DFT results

* α-Al2O3 in R-3c, rhombohedral, mercury substitutional on aluminum (HgAl), charge +1, spin 1, about C3 symmetry, nucleus: Al with 6 O at 1.84 to 1.98 Å, 3.27 Å from the atom with the most spin, mean of 3 alike: PBEsol on HSE06 geometries ²⁷Al nuclear quadrupole coupling constant (NQCC) 2.59 MHz, Voronoi spin population of the atom 0.000 electrons
* wurtzite AlN, germanium–lithium complex (GeAl–LiAl), charge +1, spin 1, about C1 symmetry, nucleus: Al with 4 N at 1.86 to 1.89 Å, 1.89 Å from the atom with the most spin: PBEsol on HSE06 geometries (remark: the ground state is unsure; the sign means little, as η is near 1) ²⁷Al nuclear quadrupole coupling constant (NQCC) 3.18 MHz